r²SCAN run on AuZnGa2 [No. 11] finished: density of states at the Fermi energy including spin-orbit interaction = 0.25 per eV per atom
r²SCAN run on TaCo4Ga3 [No. 139] finished: density of states at the Fermi energy including spin-orbit interaction = 0.28 per eV per atom
r²SCAN run on ZrTa6Sn6 [No. 191] finished: density of states at the Fermi energy including spin-orbit interaction = 0.30 per eV per atom
r²SCAN+rVV10 run on K2UZr2Te6 [No. 12] finished: density of states at the Fermi energy including spin-orbit interaction = 0.36 per eV per atom